DFT results

- Ruddlesden-Popper-type Sr2TiO4 with 2 La and 2 Sc substituting for Sr and Ti, respectively, per 4 formula units, lowest arrangement found, stress-free, space group Pc, the ideal Ruddlesden-Popper cell's axes a ≤ b: PBEsol (remark: not checked against measurements) a-axis lattice constant 3.967 Å, b-axis lattice constant 3.967 Å, c lattice parameter 12.421 Å, cell volume per formula unit 97.74 Å^3, average cation–anion–cation bond angle between linked octahedra 170.8 deg, maximum absolute deviation of the lattice angles α, β, γ from 90° 0.4 deg
- two-dimensional GeSe monolayer with the SnS-type lattice, at +1% biaxial strain, in a form with the polar displacement turned along the zigzag axis, on the polar form's lattice: LDA (remark: not checked against measurements) total energy minus that of the polar form 25.80 meV per 4-atom cell
- Al3Zr (I4/mmm), interstitial Zr, D023 structure: PBEsol (remark: not checked against measurements; its lowest form is Zr on Al's site plus Al interstitial) E_f,eff (300 °C, stoichiometric composition) 3.75 eV, pair binding energy (> 0 is attractive) for Zr on Al's site and Al interstitial 0.20 eV
- single Cu_ad on Cu-substituted Ta(110) (top-layer Cu atomic fraction 0.25): RPBE (remark: not checked against measurements; the added element's arrangement is assumed) hopping barrier along the easiest diffusion direction 0.364 eV